First-principles data

| crystal | symmetry | method | result |
|---|---|---|---|
| V2O5 | P1 | r²SCAN+rVV10 | mean atoms-in-molecules (AIM) basin volume for V 7.2 Å³; mean atoms-in-molecules (AIM) basin volume for O 15.5 Å³ |
| Nd10Au3As8O10 | I4/m | r²SCAN | mean atoms-in-molecules (AIM) basin volume for Nd 18.2 Å³; mean atoms-in-molecules (AIM) basin volume for Au 25.7 Å³; mean atoms-in-molecules (AIM) basin volume for As 26.7 Å³; mean atoms-in-molecules (AIM) basin volume for O 15.2 Å³ |
| Pt2Ca | P63/mmc | r²SCAN | mean atoms-in-molecules (AIM) basin volume for Ca 12.8 Å³; mean atoms-in-molecules (AIM) basin volume for Pt 21.7 Å³ |
| CuInTi4Se8 | R3m | r²SCAN | mean atoms-in-molecules (AIM) basin volume for Cu 15.1 Å³; mean atoms-in-molecules (AIM) basin volume for In 20.8 Å³; mean atoms-in-molecules (AIM) basin volume for Ti 10.7 Å³; mean atoms-in-molecules (AIM) basin volume for Se 29.1 Å³ |
| Ca3AuSb | P21/m | r²SCAN+rVV10 | mean atoms-in-molecules (AIM) basin volume for Ca 16.6 Å³; mean atoms-in-molecules (AIM) basin volume for Au 37.4 Å³; mean atoms-in-molecules (AIM) basin volume for Sb 58.3 Å³ |
| UIn2NaBr6 | R3 | r²SCAN+U | mean atoms-in-molecules (AIM) basin volume for Na 9.9 Å³; mean atoms-in-molecules (AIM) basin volume for In 35.3 Å³; mean atoms-in-molecules (AIM) basin volume for U 22.9 Å³; mean atoms-in-molecules (AIM) basin volume for Br 42.8 Å³ |
| AlSr2Ba | P4/mmm | r²SCAN | mean atoms-in-molecules (AIM) basin volume for Ba 65.6 Å³; mean atoms-in-molecules (AIM) basin volume for Sr 30.1 Å³; mean atoms-in-molecules (AIM) basin volume for Al 54.7 Å³ |
| PbGe2I6 | R-3m | r²SCAN+rVV10 | mean atoms-in-molecules (AIM) basin volume for Pb 25.9 Å³; mean atoms-in-molecules (AIM) basin volume for Ge 19.6 Å³; mean atoms-in-molecules (AIM) basin volume for I 45.4 Å³ |
| MgCa3N2 | C2/m | r²SCAN+rVV10 | mean atoms-in-molecules (AIM) basin volume for Ca 21.5 Å³; mean atoms-in-molecules (AIM) basin volume for Mg 20.1 Å³; mean atoms-in-molecules (AIM) basin volume for N 23.1 Å³ |
| ZrMoAl | Imma | r²SCAN | mean atoms-in-molecules (AIM) basin volume for Zr 15.9 Å³; mean atoms-in-molecules (AIM) basin volume for Mo 23.8 Å³; mean atoms-in-molecules (AIM) basin volume for Al 13.9 Å³ |
| AuPt3La2As4 | P-4m2 | r²SCAN | mean atoms-in-molecules (AIM) basin volume for La 21.5 Å³; mean atoms-in-molecules (AIM) basin volume for Pt 21.8 Å³; mean atoms-in-molecules (AIM) basin volume for Au 21.3 Å³; mean atoms-in-molecules (AIM) basin volume for As 18.1 Å³ |
| BiSn8 | I4/mmm | r²SCAN | mean atoms-in-molecules (AIM) basin volume for Sn 27.4 Å³; mean atoms-in-molecules (AIM) basin volume for Bi 30.0 Å³ |
| Nd4N2Se3 | C2/c | r²SCAN | mean atoms-in-molecules (AIM) basin volume for Nd 19.9 Å³; mean atoms-in-molecules (AIM) basin volume for N 17.2 Å³; mean atoms-in-molecules (AIM) basin volume for Se 34.5 Å³ |
| Rh2TaZr | Amm2 | r²SCAN | mean atoms-in-molecules (AIM) basin volume for Zr 13.0 Å³; mean atoms-in-molecules (AIM) basin volume for Ta 14.8 Å³; mean atoms-in-molecules (AIM) basin volume for Rh 20.2 Å³ |
| ordered Rb0.5K0.5F3 | C2/m | r²SCAN | mean atoms-in-molecules (AIM) basin volume for Rb 27.0 Å³; mean atoms-in-molecules (AIM) basin volume for K 20.4 Å³; mean atoms-in-molecules (AIM) basin volume for F 15.6 Å³ |
| Tl5Te2Cl | I4/mcm | r²SCAN+rVV10 | mean atoms-in-molecules (AIM) basin volume for Tl 29.8 Å³; mean atoms-in-molecules (AIM) basin volume for Te 37.9 Å³; mean atoms-in-molecules (AIM) basin volume for Cl 31.5 Å³ |